Simulation summary

| Compound | System | Method | Calculated Eg^dir [eV] |
|---|---|---|---|
| behierite (BTaO₄) | (100) surface plane, 9.3 Å film | PBE | 3.192 |